DFT results

| Formula | Space group | System | Method | Mean atomic volume [Å³ per atom] |
|---|---|---|---|---|
| ordered Ga0.6Al0.4P0.8Sb0.2 | R3m | (11-20) plane strained biaxially by -0.75% | GFN1-xTB (tight binding) | 22.9 |
| Zn5SSe3Te | R3m | - | PBEsol | 18.7 |